Computed values

Compound, Symmetry, Case, Theory, Remark, Surface energy [J/m2]
V₅Cr₃(1 1 0) slab, "P4/mmm, no. 123", thickness t = 8.2 Å, HSE12s, doubtful: it includes the strain energy of another functional's geometry, 3.00
Li₄IrO₄(1 0 1) slab, "I4/m, no. 87", thickness t = 9.8 Å, HSE06 hybrid DFT, not the ground state; doubtful: two programs disagree under PBEsol, 0.46
HT-TiPtGe(0 1 0) slab, "Pnma, no. 62", thickness t = 3.9 Å, HSE06 hybrid DFT, doubtful: it includes the strain energy of another functional's geometry, 1.85
LaAgZn₂(0 0 1) slab, "Pnma, no. 62", thickness t = 15.3 Å, r2SCAN+SOC, doubtful: it includes the strain energy of another functional's geometry, 0.91
AgBi2O3F, P21/m, "(010) surface, 5.3 Å film", DFT (PBEsol), -, 0.47
Ti2Rh3, I4/mmm, "(001) surface, 7.5 Å film", rMS-RPBEl, doubtful: it includes the strain energy of another functional's geometry, 1.72
LaAu₃Al₃(1 0 0) slab, "Pmmn, no. 59", thickness t = 8.8 Å, PET-OMat-S (machine-learned potential), -, 1.00
Mg4Ag5Sn, P4/mmm, "(110) surface, 4.8 Å film", HSE06 hybrid DFT, doubtful: it includes the strain energy of another functional's geometry, 0.67
HfZr₂Cu(1 1 0) slab, "P4/mmm, no. 123", thickness t = 11.1 Å, DFT (PBEsol), -, 1.86
Sc₂RuZn₂(1 1 0) slab, "I4/mmm, no. 139", thickness t = 6.8 Å, r2SCAN meta-GGA, -, 1.46
Ba₃Mg₂(1 1 0) slab, "P4/mmm, no. 123", thickness t = 9.1 Å, MACE-MPA-0 (machine-learned potential), -, 0.32
RhSn₄(0 0 1) slab, "I4₁/acd, no. 142", thickness t = 17.4 Å, HSE06 hybrid DFT, doubtful: it includes the strain energy of another functional's geometry, 0.56
LaHf₂Ir₂(1 0 0) slab, "I4/mmm, no. 139", thickness t = 4.5 Å, DFT-LDA, doubtful: it includes the strain energy of another functional's geometry, 1.70
cotunnite PbCl₂(1 0 0) slab, -, thickness t = 7.7 Å, HSE06 hybrid DFT, -, 0.10
NiBiSe, P213, "(001) surface, 6.1 Å film", HSE06 hybrid DFT, doubtful: it includes the strain energy of another functional's geometry, 0.38
IrInO₄(1 1 0) slab, "I4₁md, no. 109", thickness t = 7.0 Å, MACE-MPA-0 (machine-learned potential), -, 0.91